First-principles data

La2Zn3GaGe4 [P-4m2], neutral Ga-on-Ge antisite (site 2 of 3), 30-atom cell, from the pure elements / PBEsol / defect formation enthalpy ΔHf -0.17 eV
CsB3H3 [Fm-3m, cubic], neutral Cs interstitial (Cs_i), 28-atom supercell, referenced to the pure elements / MACE-MPA-0 (machine-learned potential) / defect formation enthalpy ΔHf 4.25 eV
Ga3Al3P5Sb [P3m1, trigonal], neutral antisite Al on the Ga sublattice (AlGa) (site 2 of 3), 36-atom supercell, referenced to the pure elements / r2SCAN+SOC (remark: doubtful: it includes the strain energy of another functional's geometry) / defect formation enthalpy ΔHf -0.11 eV
Ba3ScFe2O9 [P-3m1, trigonal], neutral Ba vacancy (VBa) (site 2 of 2), 30-atom supercell, referenced to the pure elements / r2SCAN+rVV10 / defect formation enthalpy ΔHf 9.38 eV
rubidium carbodiimide (Rb2CN2) [C2/m, monoclinic], neutral Rb vacancy (VRb), 35-atom supercell, referenced to the pure elements / r2SCAN / defect formation enthalpy ΔHf 2.70 eV
ScRhNiZn [F-43m], neutral Sc-on-Zn antisite, 32-atom cell, from the pure elements / TM (remark: doubtful: it includes the strain energy of another functional's geometry) / defect formation enthalpy ΔHf -0.06 eV
In4Ga4As3Sb5 [P1, triclinic], neutral Ga vacancy (VGa) (site 2 of 4), 32-atom supercell, referenced to the pure elements / MACE-MPA-0 (machine-learned potential) / defect formation enthalpy ΔHf 1.46 eV
Rb2KTlI4 [P2/m], neutral potassium-on-rubidium antisite (site 1 of 2), pure-element reservoirs, 32-atom supercell / r2SCAN / defect formation enthalpy ΔHf 0.06 eV
LaSc5Rh4 [P4/mmm, tetragonal], neutral Rh vacancy (VRh) (site 1 of 2), 40-atom supercell, referenced to the pure elements / PBEsol / defect formation enthalpy ΔHf 2.53 eV
AlB3P2As2 [P3m1, trigonal], neutral As vacancy (VAs) (3-fold site), 32-atom supercell, referenced to the pure elements / PBEsol+D3(BJ) (remark: doubtful: it includes the strain energy of another functional's geometry) / defect formation enthalpy ΔHf 2.59 eV
P2S7 [P-1, triclinic], neutral P vacancy (VP) (site 1 of 2), 36-atom simulation cell, P-rich chemical potentials / r2SCAN+D3(BJ) / defect formation enthalpy ΔHf 2.06 eV
YAlN2 [P-4m2], neutral Y-on-Al antisite, 32-atom cell, from the pure elements / HSE06 / defect formation enthalpy ΔHf -0.76 eV